- Mg₂IrAl [P6₃/mmc, No. 194]: DFT (r2SCAN) spectral extent of optical hyperbolicity 0.00 eV, average interband contribution to Im(ε) in the 800–2500 nm range 23
- IrPt₃B₂ [C2/m, No. 12]: DFT (r2SCAN) spectral extent of optical hyperbolicity 0.00 eV, average interband contribution to Im(ε) in the 800–2500 nm range 37
- SrRh₅As₂ [Immm, No. 71]: DFT (r2SCAN) spectral extent of optical hyperbolicity 0.00 eV, average interband contribution to Im(ε) in the 800–2500 nm range 42
- In6Ga2Sn [C2/m]: DFT (r2SCAN) spectral extent of optical hyperbolicity 0.00 eV, average interband contribution to Im(ε) in the 800–2500 nm range 90
- Hf₄SnC₂Sb [P6̄m2, No. 187]: DFT (r2SCAN) spectral extent of optical hyperbolicity 0.00 eV, average interband contribution to Im(ε) in the 800–2500 nm range 31
- Ga [P-1]: DFT (r2SCAN) spectral extent of optical hyperbolicity 0.00 eV, average interband contribution to Im(ε) in the 800–2500 nm range 47
- Y₂MgAu₃Al₄ [P4̄m2, No. 115]: DFT (r2SCAN) spectral extent of optical hyperbolicity 0.00 eV, average interband contribution to Im(ε) in the 800–2500 nm range 26
- Ra5HO4 [C2/m]: DFT (r2SCAN) spectral extent of optical hyperbolicity 0.00 eV, average interband contribution to Im(ε) in the 800–2500 nm range 2.2
- TiCuAs₂ [P4/nmm, No. 129]: DFT (r2SCAN) spectral extent of optical hyperbolicity 0.00 eV, average interband contribution to Im(ε) in the 800–2500 nm range 33
- ZnGa₆Al [Amm2, No. 38]: DFT (r2SCAN) spectral extent of optical hyperbolicity 0.00 eV, average interband contribution to Im(ε) in the 800–2500 nm range 63
- YNiAs [P6̄m2, No. 187]: DFT (r2SCAN) spectral extent of optical hyperbolicity 0.00 eV, average interband contribution to Im(ε) in the 800–2500 nm range 12
- Zr₂AuAl₂ [C2/m, No. 12]: DFT (r2SCAN) spectral extent of optical hyperbolicity 0.00 eV, average interband contribution to Im(ε) in the 800–2500 nm range 37
- Y₅PtAg₄ [P4/mmm, No. 123]: DFT (r2SCAN) spectral extent of optical hyperbolicity 0.00 eV, average interband contribution to Im(ε) in the 800–2500 nm range 26
- Sc₄ZnSnN₂ [P6̄m2, No. 187]: DFT (r2SCAN) spectral extent of optical hyperbolicity 0.00 eV, average interband contribution to Im(ε) in the 800–2500 nm range 33
- CaPd₆In [P6̄m2, No. 187]: DFT (r2SCAN) spectral extent of optical hyperbolicity 0.00 eV, average interband contribution to Im(ε) in the 800–2500 nm range 37
- LaRh₃Sn₂ [Imma, No. 74]: DFT (r2SCAN) spectral extent of optical hyperbolicity 0.00 eV, average interband contribution to Im(ε) in the 800–2500 nm range 42